Computed values

compound & space group & functional & result \\
\hline
cubic Mn6GaCuN2 & Fm-3m & LDA & density 8.213 g/cm³; mean distance to the nearest neighbour 1.990 Å; lattice constant a 7.350 Å; mean distance from the Cu site to its 12 nearest neighbours 2.599 Å \\
cubic Mo2Al & Fm-3m & PBE & density 6.846 g/cm³; mean distance to the nearest neighbour 2.583 Å; lattice constant a 5.966 Å; mean distance from the Al site to its 8 nearest neighbours 2.583 Å \\